We ran DFT-HSE06 on substitutional titanium in Si (charge -1, spin 1/2, about D2d symmetry, nucleus: Si with 4 Si at 2.34 to 2.36 Å, 3.87 Å from the atom with the most spin, mean of 4 alike) (remark: sensitive to the k-mesh; the isotropic part lacks core polarization) and found that its isotropic part of the ²⁹Si hyperfine tensor is -0.99 MHz and its anisotropic ²⁹Si hyperfine constant b (A∥ = a + 2b) is -0.15 MHz.